{"formula": "monoclinic ScAu5(010)", "sg": "C2/m, monoclinic", "case": "thickness t = 8.1 Å", "xc": "HSE12", "remark": "doubtful: it includes the strain energy of another functional's geometry", "surface energy per unit area [J m-2]": 1.20}
{"formula": "cubic RhInBi(110)", "sg": "F-43m, cubic", "case": "thickness t = 6.8 Å", "xc": "r²SCAN+SOC", "surface energy per unit area [J m-2]": 0.74}
{"formula": "monoclinic Zn2SnAs3(010)", "sg": "Cc, monoclinic", "case": "thickness t = 6.1 Å", "xc": "DFT (r2SCAN)", "surface energy per unit area [J m-2]": 0.77}
{"formula": "monoclinic PtPd6Ag2(100)", "sg": "C2/m, monoclinic", "case": "thickness t = 8.3 Å", "xc": "DFT (PBEsol)", "surface energy per unit area [J m-2]": 1.73}